First-principles data

When Cu(i) in monoclinic HfO2 (charge +2, spin 1/2, about Ci symmetry, nucleus: Hf with 7 O at 2.02 to 2.29 Å, 3.29 Å from the atom with the most spin, mean of 2 alike) is calculated with PBEsol on HSE06 geometries (remark: hardly checked against measurements for such a metal; the isotropic part lacks core polarization), the isotropic hyperfine coupling constant of ¹⁷⁷Hf is -2.21 MHz and the axial hyperfine constant b of hafnium-177 with A∥ = a + 2b is 0.08 MHz.